{"formula": "monoclinic hafnium oxide", "sg": "P21/c, monoclinic", "case": "Lu_Hf–Y_Hf center, charge -1, spin 1/2, about C1 symmetry, nucleus: Lu with 7 O at 2.16 to 2.29 Å, part of the defect, 2.24 Å from the atom with the most spin", "xc": "r2SCAN on HSE06 geometries", "remark": "this charge is never the stable one", "spin density integrated over the atom's Voronoi cell [electrons]": 0.009}
{"formula": "cubic indium oxide", "case": "Mo_In–F_i center, charge +1, spin 1/2, on the In site with 6 O at a mean 2.19 Å, about C1 symmetry, nucleus: Mo with 6 O at 1.85 to 2.18 Å and 1 F at 2.07 Å, part of the defect and with the most spin", "xc": "HSE06", "spin density integrated over the atom's Voronoi cell [electrons]": 0.830, "local s-channel spin population (PAW-sphere projection) [electrons]": 0.003, "p-orbital spin population in the atom's PAW sphere [electrons]": 0.001, "d-projected spin magnetization within the atom's PAW sphere [electrons]": 0.767, "atomic f spin population ρ_f (PAW sphere) [electrons]": 0.001}
{"formula": "GaP (gallium phosphide)", "case": "Cd_Ga–Cd_Ga center, charge -1, spin 1/2, about C2v symmetry, nucleus: Ga with 4 P at 2.33 to 2.37 Å, 4.48 Å from the atom with the most spin, mean of 4 alike", "xc": "DD-PBE0 on HSE06 geometries", "spin density integrated over the atom's Voronoi cell [electrons]": 0.000}
{"formula": "zinc-blende Si0.5Ge0.5", "case": "Cd_Si, an ordered alloy, charge -1, spin 1/2, about Cs symmetry, nucleus: Ge with 3 Si at 2.36 to 2.39 Å and 1 Cd at 2.52 Å, 4.14 Å from the atom with the most spin, mean of 2 alike", "xc": "HSE06", "remark": "sensitive to the k-mesh", "spin density integrated over the atom's Voronoi cell [electrons]": 0.036, "local s-channel spin population (PAW-sphere projection) [electrons]": 0.002, "p-orbital spin population in the atom's PAW sphere [electrons]": 0.019, "d-projected spin magnetization within the atom's PAW sphere [electrons]": 0.002}
{"formula": "wurtzite AlN", "sg": "P63mc", "case": "Y on Al's site next to a vacancy of Al, charge -2, spin 1/2, about Cs symmetry, nucleus: Y with 4 N at 2.17 to 2.26 Å, part of the defect, 4.51 Å from the atom with the most spin", "xc": "DD-PBE0 on HSE06 geometries", "spin density integrated over the atom's Voronoi cell [electrons]": 0.002}
{"formula": "h-boron nitride", "case": "Si_B–V_N center, at the measured lattice, charge -1, spin 1/2, about C2 symmetry, nucleus: Si with 2 N at 1.85 to 1.86 Å and 2 B at 1.96 to 1.97 Å, part of the defect and with the most spin", "xc": "HSE06", "spin density integrated over the atom's Voronoi cell [electrons]": 0.377, "local s-channel spin population (PAW-sphere projection) [electrons]": 0.006, "p-orbital spin population in the atom's PAW sphere [electrons]": 0.142, "d-projected spin magnetization within the atom's PAW sphere [electrons]": 0.022}
{"formula": "zinc-blende GaAs", "sg": "F-43m", "case": "Ga on As's site next to S on As's site, charge +1, spin 1, about Cs symmetry, nucleus: Ga with 1 Ga at 2.39 Å, 2 As at 2.47 Å and 1 S at 2.50 Å, 2.39 Å from the atom with the most spin", "xc": "DD-PBE0 on HSE06 geometries", "remark": "the ground state is unsure", "spin density integrated over the atom's Voronoi cell [electrons]": 0.013}
{"formula": "sinoite (disilicon dinitride oxide)", "case": "Cr_Si, charge -1, spin 3/2, about C1 symmetry, nucleus: Si with 1 O at 1.63 Å and 3 N at 1.68 to 1.74 Å, 3.17 Å from the atom with the most spin", "xc": "DD-PBE0 on HSE06 geometries", "spin density integrated over the atom's Voronoi cell [electrons]": 0.009}
{"formula": "Ge (germanium)", "case": "C_Ge–V_Ge center, at the measured lattice, charge -1, spin 1/2, about Cs symmetry, nucleus: Ge with 4 Ge at 2.44 to 2.48 Å, 3.55 Å from the atom with the most spin, mean of 2 alike", "xc": "HSE06", "remark": "sensitive to the k-mesh", "spin density integrated over the atom's Voronoi cell [electrons]": 0.044, "local s-channel spin population (PAW-sphere projection) [electrons]": 0.005, "p-orbital spin population in the atom's PAW sphere [electrons]": 0.026, "d-projected spin magnetization within the atom's PAW sphere [electrons]": 0.001}
{"formula": "alpha-alumina", "sg": "R-3c, rhombohedral", "case": "Y_Al–H_i center, charge 0, spin 1/2, about C1 symmetry, nucleus: Al with 6 O at 1.87 to 1.97 Å and 1 H at 1.91 Å, 1.91 Å from the atom with the most spin", "xc": "DD-PBE0 on HSE06 geometries", "remark": "this charge is never the stable one", "spin density integrated over the atom's Voronoi cell [electrons]": 0.003}
{"formula": "3C-silicon carbide", "sg": "F-43m, cubic", "case": "Cu_Si, 3C polytype, charge +1, spin 1, about C3v symmetry, nucleus: Si with 4 C at 1.87 to 1.90 Å, 3.13 Å from the atom with the most spin, mean of 3 alike", "xc": "HSE06", "spin density integrated over the atom's Voronoi cell [electrons]": 0.004, "local s-channel spin population (PAW-sphere projection) [electrons]": 0.001, "p-orbital spin population in the atom's PAW sphere [electrons]": 0.002}
{"formula": "HfZrO4", "sg": "Pc", "case": "Ti on Hf's site next to Y on Hf's site, polar orthorhombic phase, Hf and Zr in alternate (001) planes, charge 0, spin 1/2, about C1 symmetry, nucleus: Zr with 7 O at 2.03 to 2.29 Å, 2.27 Å from the atom with the most spin", "xc": "DD-PBE0 on HSE06 geometries", "remark": "a lower, rearranged state exists", "spin density integrated over the atom's Voronoi cell [electrons]": -0.005}
{"formula": "ZnO (zinc oxide)", "case": "Pt_Zn, charge -1, spin 1/2, about Cs symmetry, nucleus: Pt with 3 O at 2.04 to 2.29 Å and 2 Zn at 2.67 to 2.68 Å, part of the defect and with the most spin", "xc": "HSE06", "spin density integrated over the atom's Voronoi cell [electrons]": 0.611, "local s-channel spin population (PAW-sphere projection) [electrons]": 0.044, "p-orbital spin population in the atom's PAW sphere [electrons]": 0.007, "d-projected spin magnetization within the atom's PAW sphere [electrons]": 0.466}
{"formula": "β-silicon nitride", "sg": "P63/m, hexagonal", "case": "Tc_Si, charge -2, spin 1/2, about C1 symmetry, nucleus: Si with 4 N at 1.65 to 1.78 Å, 2.6 Å from the atom with the most spin", "xc": "PBEsol on HSE06 geometries", "spin density integrated over the atom's Voronoi cell [electrons]": -0.003}
{"formula": "MgO", "sg": "Fm-3m", "case": "Re on Mg's site, charge +1, spin 1, about D4h symmetry, nucleus: Re with 6 O at 2.06 to 2.13 Å, part of the defect and with the most spin", "xc": "r2SCAN on HSE06 geometries", "spin density integrated over the atom's Voronoi cell [electrons]": 1.512}
{"formula": "cubic diamond (carbon)", "case": "Mo_C, charge -1, spin 1/2, about D2d symmetry, nucleus: Mo with 12 C at 1.86 to 2.59 Å, part of the defect and with the most spin", "xc": "HSE06", "spin density integrated over the atom's Voronoi cell [electrons]": 0.718, "local s-channel spin population (PAW-sphere projection) [electrons]": 0.005, "p-orbital spin population in the atom's PAW sphere [electrons]": -0.004, "d-projected spin magnetization within the atom's PAW sphere [electrons]": 0.664}